amorphous SiO2 with 4.1 Si-CH3 groups/nm², tetrakis(ethylmethylamido)hafnium adsorbed, 1.45 nm² supercell by optB88-vdW//r2SCAN+rVV10 (remark: not checked against measurements; one patch of a glass that a learned potential made; the slab may have a lower form) → E_ads of the molecule (negative = bound) -1.23 eV
bare (111) face of copper, HfCl4 adsorbed on a full inhibitor layer of 1,2-ethanedithiol (bound by ethanedithiol → C2H5S2* + ½ H2; 6.1 per nm²), less one molecule per cell,, 1.48 nm² supercell by r2SCAN+rVV10 (remark: not checked against measurements; the reference layer relaxed to a lower form) → E_ads of the molecule (negative = bound) -1.25 eV
Si(100)-(2×1), with one H on each dimer atom, carrying the product of Mo(cht)(CO)3 → Mo(cht)(CO)2* + CO, H2 adsorbed, 1.18 nm² supercell by r2SCAN+rVV10 (remark: not checked against measurements) → E_ads of the molecule (negative = bound) -0.06 eV
hydroxylated monoclinic ZrO2(-111), with 4.5 bridging OH per nm², carrying the product of O-H* + MoO2Br2 → O-MoO2Br* + HBr, H2 adsorbed, 1.33 nm² supercell by optB88-vdW//r2SCAN+rVV10 (remark: not checked against measurements) → E_ads of the molecule (negative = bound) -0.18 eV
hydroxylated (-111) surface of monoclinic HfO2 with terminal and bridging OH coverages of 2.3 and 2.3 nm⁻², respectively, tetrakis(dimethylamido)hafnium adsorbed on a full inhibitor layer of aniline (bound by aniline + OH* → C6H6N* + H2O; 4.6 per nm²), less one molecule per cell,, 1.31 nm² supercell by optB88-vdW//r2SCAN+rVV10 (remark: not checked against measurements) → E_ads of the molecule (negative = bound) -0.95 eV
bare (0001) face of ruthenium, HfCl4 adsorbed on a full inhibitor layer of benzenethiol (bound by PhSH → C6H5S* + ½ H2; 1.9 per nm²), less one molecule per cell,, 1.57 nm² supercell by r2SCAN+rVV10 (remark: not checked against measurements) → E_ads of the molecule (negative = bound) -2.97 eV
a-MoO3 surface (4.1 OH nm⁻²) representing the native oxide of molybdenum, bis(ethylbenzene)molybdenum adsorbed, 1.46 nm² supercell by optB88-vdW//r2SCAN+rVV10 (remark: not checked against measurements; one patch of a glass that a learned potential made) → E_ads of the molecule (negative = bound) -2.80 eV
Si0.5Ge0.5(100) whose mixed Si-Ge dimers bear OH on Si and H on Ge, on alternating sides of the row, tricarbonyl(trimethylenemethane)ruthenium adsorbed, 1.22 nm² supercell by HSE06-D3(BJ)//r2SCAN+rVV10 (remark: not checked against measurements; one random arrangement of the alloy) → E_ads of the molecule (negative = bound) -0.68 eV
bare (111) face of iridium, MoO2Cl2 adsorbed on a full inhibitor layer of (dimethylamino)trimethylsilane (bound by SiMe3(NMe2) → SiC5H14N* + ½ H2; 1.9 per nm²), 1.59 nm² supercell by optB88-vdW//r2SCAN+rVV10 (remark: not checked against measurements) → E_ads of the molecule (negative = bound) -0.80 eV
amorphous Si3N4 surface with 4.3 NH2 nm⁻² and 4.3 NH nm⁻², H2O adsorbed on a full inhibitor layer of 2,2,6,6-tetramethyl-3,5-heptanedione (enol) (bound by Hthd + NH2* → C11H19O2* + NH3; 1.7 per nm²), 1.16 nm² supercell by HSE06-D3(BJ)//r2SCAN+rVV10 (remark: r2SCAN+rVV10 missed its lab check on layers' densities and losses; one patch of a glass that a learned potential made; the slab has a lower form) → E_ads of the molecule (negative = bound) -0.28 eV
wurtzite CoO(0001) with 5.7 bridging OH per nm² (a model of cobalt's native oxide), tricarbonyl(cycloheptatriene)molybdenum adsorbed, 1.40 nm² cell by HSE06-D3(BJ)//r2SCAN+rVV10 (remark: not checked against measurements; includes a rearrangement of the surface; the adsorbed molecule has a nearly broken bond) → E_ads of the molecule (negative = bound) -1.26 eV
amorphous Ta2O5 substrate (OH density 4.7/nm²) after the Mo(NtBu)2(NMe2)2 precursor chemisorbs on O-H* and loses one amido ligand as dimethylamine to leave O-Mo(NtBu)2(NMe2)*, H2 adsorbed, 1.27 nm² supercell by optB88-vdW//r2SCAN+rVV10 (remark: not checked against measurements; one patch of a glass that a learned potential made; the reference surface relaxed to a lower form; the slab has a lower form) → E_ads of the molecule (negative = bound) -0.08 eV
bare W(110), HfCl4 adsorbed on a full inhibitor layer of FC6H4NH2 (bound by FC6H4NH2 → C6H5NF* + ½ H2; 2.7 per nm²), 1.48 nm² cell by r2SCAN+rVV10 (remark: not checked against measurements) → E_ads of the molecule (negative = bound) -0.68 eV
bare Rh(111), MoCl5 adsorbed on a full inhibitor layer of aniline (bound by aniline → C6H6N* + ½ H2; 3.0 per nm²), less one molecule per cell,, 0.99 nm² cell by rev-vdW-DF2//r2SCAN+rVV10 (remark: not checked against measurements; its electronic state is in doubt; r2SCAN+rVV10's magnetism here may be an artefact) → E_ads of the molecule (negative = bound) -2.49 eV
Ge(100)-(2×1), with one H on each dimer atom, B2H6 adsorbed, 1.28 nm² cell by rev-vdW-DF2//r2SCAN+rVV10 (remark: not checked against measurements) → E_ads of the molecule (negative = bound) -0.20 eV
pristine cubic TaN(100), distorted, MoO2Cl2 adsorbed on a full inhibitor layer of (dimethylamino)trimethylsilane (bound by SiMe3(NMe2) → SiC5H14N* + ½ H2; 1.9 per nm²), less one molecule per cell,, 1.54 nm² supercell by rev-vdW-DF2//r2SCAN+rVV10 (remark: not checked against measurements; a better pose may have been missed; its electronic state is in doubt; the ideal slab's distortion is peculiar to this cell) → E_ads of the molecule (negative = bound) -4.84 eV
Cu2O(100) with 5.6 bridging OH per nm² (a model of copper's native oxide), carrying the product of O-H* + Mo(MeCp)(CO)2(NO) → O-Mo(CO)2(NO)* + MeCpH, H2 adsorbed, 1.43 nm² supercell by r2SCAN+rVV10 (remark: not checked against measurements) → E_ads of the molecule (negative = bound) -0.09 eV
bare (0001) face of cobalt, HfCl4 adsorbed on a full inhibitor layer of trimethoxy(propyl)silane (bound by Si(nPr)(OMe)3 → SiC6H15O3* + ½ H2; 1.4 per nm²), less one molecule per cell,, 1.47 nm² supercell by rev-vdW-DF2//r2SCAN+rVV10 (remark: not checked against measurements; the inhibitors move aside, over an unknown barrier) → E_ads of the molecule (negative = bound) -2.11 eV
pristine TiN(100), tricarbonyl(trimethylenemethane)ruthenium adsorbed on a full inhibitor layer of 1,2-ethanedithiol (bound by ethanedithiol → C2H5S2* + ½ H2; 3.4 per nm²), less one molecule per cell,, 1.78 nm² supercell by r2SCAN+rVV10 (remark: not checked against measurements; the reference layer relaxed to a lower form) → E_ads of the molecule (negative = bound) -0.90 eV
bare (110) face of tantalum, HfCl4 adsorbed on a full inhibitor layer of aniline (bound by aniline → C6H6N* + ½ H2; 2.4 per nm²), 1.23 nm² supercell by optB88-vdW//r2SCAN+rVV10 (remark: not checked against measurements) → E_ads of the molecule (negative = bound) -0.91 eV
pristine RuO2(110), HfCl4 adsorbed on a full inhibitor layer of aniline (bound by aniline → C6H6N* + H*; 1.7 per nm²), less one molecule per cell,, 1.18 nm² supercell by r2SCAN+rVV10 (remark: not checked against measurements; r2SCAN+rVV10's magnetism here may be an artefact) → E_ads of the molecule (negative = bound) -3.40 eV
amorphous WO3 with 4.1 OH per nm² (a model of tungsten's native oxide), H2O adsorbed on a full inhibitor layer of 3-hexyne (bound by hexyne + H* → C6H11*; 2.7 per nm²), 1.46 nm² cell by r2SCAN+rVV10 (remark: this method missed its lab check on layers' densities and losses; one patch of a glass that a learned potential made) → E_ads of the molecule (negative = bound) -0.46 eV
bare Mo(110), AlCl3 adsorbed, 1.12 nm² cell by RPBE//r2SCAN+rVV10 (remark: not checked against measurements) → E_ads of the molecule (negative = bound) -1.50 eV